Simulation summary

[HSE06-D3//r²SCAN+rVV10] HNEtMe adsorbed on β-Si3N4(0001) with 6.0 NH2 and 6.0 NH per nm², coverage 0.67 per nm², intact (remark: not checked against measurements): binding energy to the surface (negative if bound) = -0.46 eV
[vdW-DF2] Hf(OiPr)4 adsorbed on Mo(110), with half a layer of O in threefold hollows (2×1), coverage 0.55 per nm², intact (remark: not checked against measurements; counts from the monomer, though the vapour can be largely dimers): binding energy to the surface (negative if bound) = -2.03 eV
[ωB97M-V//r²SCAN+rVV10] AlEt2Cl adsorbed on α-cristobalite SiO2(101) with 4.9 single silanols per nm², coverage 0.61 per nm², intact (remark: the same calculation in r2SCAN+rVV10 missed its lab check; counts from the monomer, though the vapour can be largely dimers): binding energy to the surface (negative if bound) = -1.53 eV
[rev-vdW-DF2//r²SCAN+rVV10] COS adsorbate on a hydroxylated monoclinic HfO2(-111) surface with terminal and bridging OH coverages of 2.3 and 2.3 per nm², respectively, coverage 0.76 per nm², intact (remark: not checked against measurements; at best metastable, as a reacted form is lower in r2SCAN+rVV10): binding energy to the surface (negative if bound) = -0.48 eV
[RPBE-D3//r²SCAN+rVV10] atomic F adsorbed on Si(111), with one Cl on each top Si atom, coverage 0.87 per nm² (remark: not checked against measurements; a bond of the surface opens): binding energy to the surface (negative if bound) = -2.59 eV, E_ads (vs. ½ F2) = -1.61 eV
[vdW-DF2] HCOOH on p(2×2)-O/Ru(0001), 0.25 ML O in hcp hollows, coverage 0.99 per nm², intact (remark: not checked against measurements): binding energy to the surface (negative if bound) = -0.90 eV
[RPBE-D3//r²SCAN+rVV10] propene adsorbed on hydroxylated α-Al2O3(0001), with 15.3 bridging OH per nm², coverage 0.73 per nm², intact (remark: not checked against measurements): binding energy to the surface (negative if bound) = -0.43 eV
[RPA@PBEsol//r²SCAN+rVV10] SiH3(NMe2) adsorbed on TiN(111), with a full layer of NH in the places of the next N, coverage 1.08 per nm², intact (remark: not checked against measurements; an idealized termination): binding energy to the surface (negative if bound) = -0.38 eV
[vdW-DF2] atomic F adsorbed on bare θ-TaN(0001), ending in Ta, coverage 1.12 per nm² (remark: the same calculation in r2SCAN+rVV10 missed its lab check; the surface is metastable, as it has a lower form): binding energy to the surface (negative if bound) = -5.81 eV, E_ads (vs. ½ F2) = -4.90 eV
[rev-vdW-DF2] PF3 adsorbed on Co/Si-terminated CoSi(100) precovered with 15.4 Si per nm², 1.56 nm² cell (remark: this method missed its lab check on clean surfaces; the layer is metastable): ΔE_ads (negative for stable adsorption) = -0.30 eV
[RPBE//rev-vdW-DF2] adsorbed C2H6 on the Mo–Si-terminated t-MoSi2(110) surface (t = tetragonal) (remark: the same calculation in rev-vdW-DF2 missed its lab check): ΔE_ads (negative for stable adsorption) = 0.14 eV, ΔEf [CH4(g)/H2(g) reference] = 0.97 eV
[HSE06-D3//r²SCAN+rVV10] 2,2,6,6-tetramethyl-3,5-heptanedione (enol) adsorbed on 4H-SiC(0001), with one OH on each top Si atom, coverage 0.56 per nm², intact (remark: not checked against measurements; an idealized termination): binding energy to the surface (negative if bound) = -0.72 eV
[rev-vdW-DF2//r²SCAN+rVV10] GaMe3 adsorbed on hydroxylated wurtzite ZnO(10-10), with 3.0 terminal OH, 3.0 bridging OH and 3.0 H2O per nm², coverage 0.75 per nm², intact (remark: not checked against measurements; a bond of the surface opens): binding energy to the surface (negative if bound) = -0.81 eV
[RPBE//rev-vdW-DF2] HiPr-amd adsorbed on Ni/Si-terminated NiSi(111), HiPr-amd: N,N'-diisopropylacetamidine (remark: the same calculation in rev-vdW-DF2 missed its lab check): ΔE_ads (negative for stable adsorption) = -0.24 eV, formation energy taking CH4(g), NH3(g) and H2(g) as reference states = 8.01 eV
[rev-vdW-DF2] adsorbed TiI3 on Si-terminated C54-TiSi2(111) (remark: this method missed its lab check): ΔE_ads (negative for stable adsorption) = -2.93 eV, formation energy referenced to solid Ti and gas-phase HI and H2 = -5.32 eV
[RPBE//rev-vdW-DF2] CH3OH adsorbed on Ir(111) precovered with 7.8 Cl per nm², 1.03 nm² cell (remark: the same calculation in rev-vdW-DF2 missed its lab check on clean surfaces; the layer rearranges into a higher form than its reference, and a lower one may exist; the search may have missed a lower arrangement of the layer): ΔE_ads (negative for stable adsorption) = 0.39 eV, adsorption energy relative to that on the clean surface (positive = destabilized) = 0.43 eV
[optB88-vdW//rev-vdW-DF2] IrF6 adsorbed on Al/Ir-terminated IrAl(110) (remark: the same calculation in rev-vdW-DF2 missed its lab check; the surface itself rearranges; some starts fell apart, so it may be short-lived): ΔE_ads (negative for stable adsorption) = -4.70 eV, formation energy referenced to solid Ir and gas-phase HF and H2 = 0.89 eV
[optB88-vdW//rev-vdW-DF2] H2O* on Si-terminated NiSi2(111) (remark: the same calculation in rev-vdW-DF2 missed its lab check): ΔE_ads (negative for stable adsorption) = -0.25 eV